DFT results

* AlB₅N₆ in R32: DFT-LDA computed band gap 3.6 eV
* ScTaPd₂Si₂ in R3m: DFT (PBE) volume 18 Å³ per atom
* Cd₂SSe in P4̄m2: PET-MAD-S 1.6+D3(BJ) (machine-learned potential) lowest optical phonon at the zone centre (negative if imaginary) 44.55 cm⁻¹
* Sc4In3N7 in C2/m, +2% uniaxial strain along [010]: DFT (PBE) (remark: without LO-TO splitting) top optical phonon 566 cm⁻¹